Simulation summary

Compound  Case  Method  Remark  QCC C_Q for Zn-67 [MHz]  Quadrupolar asymmetry
a-InGaZnO4  Zn atom (bonded to 5 O; 3.45 Å from the defect) at interstitial H (charge -1; as a hydroxyl; nearest metals Ga at 2.4 Å, Ga at 2.5 Å, Zn at 2.8 Å, Ga at 2.9 Å and Ga at 3.1 Å)  DFT-r2SCAN  such values missed their lab check; a learned potential made the glass; metals trap two of the electrons, and in HSE06 such forms are almost never as stable as charge +1  23.5  0.62